DFT results

Calculations on an O atom (bonded to 1 In, 1 Ga and 1 Zn; to 1 In, 1 Ga and 2 Zn without the defect; 2.64 Å from the defect) at an O vacancy (charge +2; the missing O was bonded to 2 Ga and 1 Zn; nearest metals Ga at 2.1 Å, Zn at 2.2 Å, Ga at 2.6 Å, Zn at 3.0 Å and In at 3.2 Å) in amorphous InGaZnO4 with HSE06 on r2SCAN geometries (remark: such values missed their lab check; a learned potential made the glass) yield a C_Q(¹⁷O) of 3.57 MHz.